Computed values

According to DFT-HSE06, Al substituting for Zn next to Cu substituting for Zn in ZnO (charge +1, spin 1/2, about Cs symmetry, nucleus: Cu with 4 O at 1.92 to 2.18 Å, part of the defect and with the most spin) (remark: transition-metal guests' couplings missed their lab check; the orbital term is left out, and may be large) has an anisotropic part (A∥ − A_iso)/2 of the ⁶³Cu hyperfine interaction of -288 MHz.